Simulation summary

compound & symmetry & case & functional & result \\
\hline
A15 Mo$_3$Pt & - & - & BLYP & density of states within about 0.4 eV of the Fermi energy 1.024 states/eV per atom \\
Ni$_2$AgCuAl$_6$ & P3m1, trigonal & neutral point defect Al$_{\mathrm{Ni}}$ (site 1 of 2), 40-atom cell & SOGGA & density of states within about 0.4 eV of the Fermi energy 0.250 states/eV per atom \\
CaMg3Al8 & P3m1 & neutral Al vacancy (site 4 of 4), 36-atom cell & PBEsol & density of states within about 0.4 eV of the Fermi energy 0.446 states/eV per atom \\
potassium hexabromoosmate & I4/m, tetragonal & - & r2SCAN+D3(BJ) & density of states within about 0.4 eV of the Fermi energy 0.341 states/eV per atom; spin polarization near the Fermi level -98.92 %; maximum spin magnetic moment on a single atom 1.370 μ_B \\
WRh$_3$ & P6$_3$/mmc, hexagonal & - & PBEsol & density of states within about 0.4 eV of the Fermi energy 0.698 states/eV per atom \\
Ga$_2$AlAs$_3$ & F222, orthorhombic & - & OFR2 & density of states within about 0.4 eV of the Fermi energy 0.337 states/eV per atom \\
Ba$_8$Rh$_3$Ag & R-3m, rhombohedral & neutral point defect Ag$_{\mathrm{Rh}}$, 24-atom cell & HSE12 & density of states within about 0.4 eV of the Fermi energy 0.501 states/eV per atom \\
Co$_9$PdB$_4$P$_2$ & Cmme, orthorhombic & middle pair & HSE06 & density of states within about 0.4 eV of the Fermi energy 0.188 states/eV per atom; spin polarization near the Fermi level 8.82 %; M$_{tot}$ per cell 23.13 μ_B; maximum spin magnetic moment on a single atom 1.489 μ_B \\
TiAu$_4$ & C2/m, monoclinic & point defect Co$_{\mathrm{Au}}$, 1 in 24 & r2SCAN & density of states within about 0.4 eV of the Fermi energy 0.405 states/eV per atom \\
MgSc$_3$N & Pm-3m, cubic & - & r2SCAN & density of states within about 0.4 eV of the Fermi energy 0.780 states/eV per atom \\
Sc2RhGa8 & Cmmm & Y substituting for Sc, 1 in 6 & PBEsol & density of states within about 0.4 eV of the Fermi energy 0.327 states/eV per atom \\
HfZr2Ta3N6 & P3m1 & Ru substituting for Ta (site 1 of 3), 1 in 12 & r2SCAN & density of states within about 0.4 eV of the Fermi energy 0.289 states/eV per atom \\